At the PBEsol on r2SCAN+rVV10 geometries level, yttrium on the hafnium sublattice at the 90-degree head-to-tail (011) domain wall in Pca21-phase HfO₂ (twin by axis permutation (a,c,b), exchanging b and c, net defect charge -1, position (0.5, 0.5, 0) in the nonpolar prototype cell, A_wall = 74 Å² per defect) (remark: not checked against measurements; the periodic cell distorts the wall's potential step; uncorrected for its images' field, which can attract the wall) shows a size of its energy difference between the two domains of 0.022 eV.